According to DFT-r2SCAN, SrNiAuSn2 [P4/nmm] has an E_form of -0.5 eV per atom.

According to DFT-r2SCAN, orthorhombic Ag4CaSi2 [Cmmm] has an E_form of -0.2 eV per atom.

According to DFT-r2SCAN, tetragonal Ti5SiSb2 [I4/mcm] has an E_form of -0.7 eV per atom.

At the DFT-r2SCAN level, RbAuF6 [R-3m] shows an E_form of -1.7 eV per atom.

According to r²SCAN+rVV10, rhombohedral Tl(IO3)3 (thallic iodate) [R-3] has an E_form of -0.4 eV per atom.

At the DFT-r2SCAN level, hexagonal InPt2La [P6_3/mmc] shows an E_form of -1.0 eV per atom.

At the r²SCAN+rVV10 level, triclinic C18H13N3O3 [P-1] shows an E_form of 0.0 eV per atom.

At the DFT-r2SCAN level, orthorhombic NbCa3N3 [Cmcm] shows an E_form of -1.2 eV per atom.

According to DFT-r2SCAN, orthorhombic Sn6Nb6Y [Immm] has an E_form of -0.3 eV per atom.

At the r²SCAN+rVV10 level, Rb2CeSc2S6 [C2/m] shows an E_form of -2.0 eV per atom.

At the DFT-r2SCAN level, tetragonal Sr3GeO5 [I4/mcm] shows an E_form of -2.8 eV per atom.

At the DFT-r2SCAN level, hexagonal AuCuSr2P2 [P-6m2] shows an E_form of -1.0 eV per atom.

According to r²SCAN+U+rVV10, trigonal CrLiRb2Cl6 [P-3m1] has an E_form of -1.9 eV per atom.

According to r²SCAN+U, monoclinic Mn4NiO8 [C2/m] has an E_form of -1.8 eV per atom.

At the r²SCAN+rVV10 level, tetragonal AgY2Sb4 [P-4m2] shows an E_form of -0.7 eV per atom.

According to DFT-r2SCAN, monoclinic Cu5Pd4As [C2/m] has an E_form of -0.1 eV per atom.

At the DFT-r2SCAN level, rhombohedral IrCdCa2O6 [R-3] shows an E_form of -1.9 eV per atom.

According to DFT-r2SCAN, rhombohedral OsCa3NaO6 [R-3c] has an E_form of -2.5 eV per atom.

According to r²SCAN+rVV10, Te [Cmmm] has an E_form of 0.1 eV per atom. When Te (amorphous) is measured, the formation enthalpy is 2.7 kcal/mol (298 K, relative to crystalline Te).

At the DFT-r2SCAN level, cubic NiSbP [P2_13] shows an E_form of -0.2 eV per atom.

At the r²SCAN+rVV10 level, Pb4TeSe3 [Cmmm] shows an E_form of -0.6 eV per atom.

According to r²SCAN+rVV10, tetragonal Cu2Bi2SrO4Se2 [I4/mmm] has an E_form of -1.2 eV per atom.

According to r²SCAN+rVV10, orthorhombic GaLiNa2Br4 [Imma] has an E_form of -1.4 eV per atom.

At the r²SCAN+rVV10 level, trigonal CmTc2O8 [P-3m1] shows an E_form of -2.0 eV per atom.